First-principles data

We ran a collision-limit estimate on CCSD(T)//PBE0-D3(BJ) on the gas-phase reaction CoCl2(C2H4) → CoCl2 + C2H4 (remark: not checked against measurements; a large T1 diagnostic) and found that its log10 of an upper bound on the high-pressure rate constant in s⁻¹ (200 °C) is 10.5, its log10 of an upper bound on the high-pressure rate constant in s⁻¹ (300 °C) is 11.4 and its log10 of an upper bound on the high-pressure rate constant in s⁻¹ (400 °C) is 12.1. We ran HSE06 ΔSCF on r²SCAN+rVV10 geometries on a C atom (in C4H12N2Sn, which has no bond to the surface; bonded to 3 H and N; one of 4 alike) of reacted Sn(NMe2)4 (split into C7H21N3Sn (with CH3 from the slab, with no bond to the surface) and C2H6N (on Si)) on α-cristobalite SiO2(101) with 4.9 Si-CH3 per nm² (coverage 0.61 per nm²) (remark: its lab check passed, but had no case like this; other products may be lower) and found that its core-level C 1s binding energy (from the vacuum level of the adsorbate-free surface, calibrated to one measured line) is 290.02 eV. We ran rev-vdW-DF2//r²SCAN+rVV10 on the etch step (*Si)2(*SiCl)SiCl + NH3(g) → (*Si)2(*SiCl)Si(NH2) + HCl(g) (NH3 replacing Cl) on Cl-terminated Si(100)-(2×1) (one Cl per dimer atom) (in-plane cell area of 1.18 nm²) (remark: not checked against measurements) and found that its adsorption energy before reaction (negative if bound) is -0.15 eV, its reaction energy (from the separated reactants to the separated products) is 0.39 eV, its reaction energy (from the separated reactants to the adsorbed products, before desorption) is 0.21 eV and its desorption energy of the gaseous product is 0.18 eV. We ran ωB97M-V//r²SCAN+rVV10 on OH on pristine rutile-type SnO2(110) (adsorbed without dissociation, 0.78/nm²) (remark: not checked against measurements; depends on the slab's thickness) and found that its adsorption energy (negative if bound) is -1.42 eV.